{"compound": "chlorinated monoclinic HfO2(-111), with 2.3 terminal Cl and 6.9 bridging Cl per nm²", "system": "reaction Cl* + Hf(MeCp)2Me(OMe) → Me* + Hf(MeCp)2Cl(OMe) (Hf(MeCp)2Me(OMe) = methoxo(methyl)bis(methylcyclopentadienyl)hafnium), 1.31 nm² cell", "method": "HSE06-D3(BJ)//r²SCAN+rVV10", "remark": "not checked against measurements; includes the strain of a crowded layer", "final-state energy with products adsorbed, relative to reactants at infinite separation [eV]": -0.73, "reaction energy between isolated reactants and isolated products [eV]": 0.13, "energy of desorption of the volatile product [eV]": 0.86}
{"compound": "bare Cu(111)", "system": "reaction AlMe2(OiPr) → C5H12AlO* + H* (by C-H scission; AlMe2(OiPr) = isopropoxodimethylaluminium) at a full inhibitor layer of acetylacetone (enol) (bound by Hacac → C5H7O2* + ½ H2; 2.7 per nm²), 1.48 nm² cell, gas at 10 Pa", "method": "transition-state theory on rev-vdW-DF2//r²SCAN+rVV10", "remark": "not checked against measurements; the inhibitors move aside, over an unknown barrier; with estimated vibrations", "log10 of the net turnover frequency in s⁻¹ at 150 °C, neglecting competing reactions": -12.1}
{"compound": "bare TiN(100) surface", "system": "reaction C6H18NSi2* → CH3* + C5H15NSi2* at a full inhibitor layer of hexamethyldisilazane (bound by SiMe3(NHSiMe3) → Si2C6H18N* + ½ H2; 1.7 per nm²), in-plane cell area 1.78 nm²", "method": "transition-state theory on r²SCAN+rVV10", "remark": "this method missed its lab check on layers' densities and losses; an unconfirmed saddle; the products may lie far above their lowest places; the saddle may be that of another motion; with estimated vibrations", "lg(k_rev/s⁻¹), T = 250 °C": 5.9}
{"compound": "bare Ru(0001)", "system": "reaction RuO4 → RuO3* + O* at a full inhibitor layer of butanoic acid (bound by nPrCOOH → C4H7O2* + ½ H2; 6.3 per nm²), less one molecule per cell,, 1.57 nm² cell", "method": "optB88-vdW//r²SCAN+rVV10", "remark": "not checked against measurements; the inhibitors move aside, over an unknown barrier", "final-state energy with products adsorbed, relative to reactants at infinite separation [eV]": -4.41}
{"compound": "W (110), bare", "system": "reaction MoCl5 → MoCl4* + Cl* at a full inhibitor layer of (dimethylamino)dimethyl(3,3,3-trifluoropropyl)silane (bound by SiMe2(C2H4CF3)(NMe2) → SiC6H13NF3* + CH3*; 1.3 per nm²), less one molecule per cell,, 1.48 nm² slab cell, gas phase at 10 Pa", "method": "transition-state theory on r²SCAN+rVV10", "remark": "not checked against measurements; a higher saddle may lie on the way; an unconfirmed saddle; with estimated vibrations", "log10 of the attempt frequency for reaction from the adsorbed state in s⁻¹ at 400 °C": 13.2, "log k (base 10, k in s⁻¹) for the surface reaction from the adsorbed state at 400 °C": 11.4}
{"compound": "a-SiO₂ with a surface OH coverage of 4.1 per nm²", "system": "bis(hexafluoroacetylacetonato)copper adsorbed on a full inhibitor layer of (dimethylamino)trimethylsilane (bound by SiMe3(NMe2) + H* → SiC3H9* + C2H7N; 2.8 per nm²), less one molecule per cell,, 1.45 nm² slab cell, gas phase at 10 Pa", "method": "transition-state theory on HSE06-D3(BJ)//r²SCAN+rVV10", "remark": "not checked against measurements; one patch of a glass that a learned potential made; the slab has a lower form; with estimated vibrations", "log10 of the equilibrium fractional coverage by the intact molecule at 250 °C, ignoring reactions": -7.0}
{"compound": "Pt (111), bare", "system": "reaction C4H9S* → C4H8 + SH* at a full inhibitor layer of butanethiol (bound by BuSH → C4H9S* + ½ H2; 5.4 per nm²), in-plane cell area 1.67 nm²", "method": "transition-state theory on optB88-vdW//r²SCAN+rVV10", "remark": "r2SCAN+rVV10 missed its lab check on layers' densities and losses; a higher saddle may lie on the way; the reference surface relaxed to a lower form; with estimated vibrations", "Arrhenius activation energy for the forward reaction (250 °C) [eV]": 1.58, "250 °C rate constant in the forward direction, as log10(k/s⁻¹)": -2.3}
{"compound": "amorphous Si3N4 with 4.3 F and 4.3 NH per nm²", "system": "reaction N-H* + Ru(EtCp)2 → N-Ru(EtCp)* + EtCpH (Ru(EtCp)2 = bis(ethylcyclopentadienyl)ruthenium), 1.16 nm² cell, gas at 10 Pa", "method": "transition-state theory on HSE06-D3(BJ)//r²SCAN+rVV10", "remark": "not checked against measurements; its edge-sharing tetrahedra may be unusually reactive; one patch of a glass that a learned potential made; the slab has a lower form", "Arrhenius-form activation energy for release of the gaseous product from the surface at 250 °C [eV]": 1.54, "log10 of the desorption rate constant of the gaseous product in s⁻¹ at 250 °C": 4.7}
{"compound": "Co (0001), bare", "system": "reaction Ru(PhEt)(Et-chd) → Ru(Et-chd)* + PhEt* (Ru(PhEt)(Et-chd) = (1-ethyl-1,4-cyclohexadiene)(ethylbenzene)ruthenium), in-plane cell area 1.47 nm²", "method": "rev-vdW-DF2//r²SCAN+rVV10", "remark": "not checked against measurements", "final-state energy with products adsorbed, relative to reactants at infinite separation [eV]": -2.40}